DFT results

We ran r2SCAN+rVV10 on the reaction HfCl4 → HfCl3* + Cl* at a full inhibitor layer of acetylacetone (enol) (bound by Hacac → C5H7O2* + ½ H2; 2.4 per nm²) on clean (111) surface of platinum (1.67 nm² supercell) and found that its net Bader charge of the reacting Pt atom at the TS is 0.09 e, its net Bader charge of the reacting Hf atom at the TS is 2.51 e and its net Bader charge of the reacting Cl atom at the TS is -0.53 e.